crystal & system & functional & remark & result \\
\hline
gas-phase dissociation Ru(tBu-dad) → Ru + tBu-dad & tBu-dad: 1,4-di-tert-butyl-1,4-diazabutadiene & r2SCAN-D4//ωB97X-D3(BJ) & not checked against measurements; a ground state's spin is unsure; an atom's spin-orbit lowering may be too small & BDE(0 K) 2.76 eV \\
aqueous cleavage of the Si-N bond of Si(OH)3-NHSiH3 (a cluster model of silicon nitride) by water (helped by acetic acid) & associative pathway, 3 additional explicit waters, etchant concentration 1 mol/L & PBE0-D3(BJ)/SMD//B3LYP-D4 & this method missed its lab check; ωB97M-V's Si-N barriers are far below those from measured etch rates & free energy of activation ΔG$_{act}$ (25 °C, max. rise from reactants or any prior minimum) 46.6 kJ mol⁻¹; log10 k (Eyring, per bond, k in s⁻¹, 25 °C, 1 M etchant) 4.6 \\
Ge(100)-(2×1) with each dimer carrying SH on one atom and H on the other, SH always on the same side of the row & reaction S-H* + MoO2Cl2 → S-MoO2Cl* + HCl (first ligand exchange), 1.28 nm² surface cell & r2SCAN+rVV10 & not checked against measurements & E$_{ads}$ of the unreacted molecule (negative = bound) -0.65 eV; reaction energy after desorption of the gaseous product, relative to the separated reactants -0.10 eV; reaction energy at the most stable site found, from separated reactants to separated products -0.16 eV; reaction energy ΔE, separated reactants → adsorbed products (before desorption) -0.19 eV; E$_{des}$ (product) 0.10 eV \\
perovskite CaTiO3 with 2 Y for Ca and 1 Ca vacancy in 8 formula units & lowest arrangement found, stress-free, space group Pm, pseudocubic axes a ≤ b ≤ c & DFT (PBEsol) & not checked against measurements & a-axis length 3.786 Å; lattice parameter b 3.789 Å; c lattice parameter 3.819 Å; cell volume divided by the number of formula units 54.77 Å³ \\